ordered ScHf<sub>0.5</sub>Zr<sub>1.5</sub>Al<sub>3</sub> (P1) by HSE06 (remark: doubtful: it includes the strain energy of another functional's geometry) => E − E(Imm2 order, 33% unlike pairs) -3.797 meV per atom